With r2SCAN+rVV10 shifted to the HSE06 gap, we obtain for TbH2Br in R-3m a refractive index at long wavelengths of 2.26, an electronic permittivity of 5.09, a refractive index at 589 nm of 2.41, a birefringence at long wavelengths of 0.150, a birefringence at 589 nm of 0.248 and an onset of direct absorption at 1 per μm of 2.69 eV.
With r2SCAN+rVV10 shifted to the HSE06 gap, we obtain for BrHIU in R3m a refractive index at long wavelengths of 2.26, an electronic permittivity of 5.11, a refractive index at 589 nm of 2.49, a birefringence at long wavelengths of 0.158, a birefringence at 589 nm of 0.418 and an onset of direct absorption at 1 per μm of 2.20 eV.
Calculations on strontium hydroxide bromide (Sr(OH)Br) in C2/m with r2SCAN shifted to the HSE06 gap yield a refractive index at long wavelengths of 1.68, an electronic permittivity of 2.84, a refractive index at 589 nm of 1.71, a birefringence at long wavelengths of 0.012, a birefringence at 589 nm of 0.012 and a Abbe number of 42.
With r2SCAN+rVV10 shifted to the HSE06 gap, we obtain for SeTeZn2 in R3m a refractive index at long wavelengths of 2.62, an electronic permittivity of 6.87, a refractive index at 589 nm of 2.84, a birefringence at long wavelengths of 0.009, a birefringence at 589 nm of 0.123 and an onset of direct absorption at 1 per μm of 1.91 eV.